First-principles data

Formula	Space group	Case	Theory	d(N–Ge) at the defect [angstrom]
beta-Ga2O3	C2/m	Ge on Ga's site next to N on O's site, charge 0, at a 4-fold site of Ga and a 4-fold site of O, Cs symmetry	RPBE at r2SCAN's lattice	1.789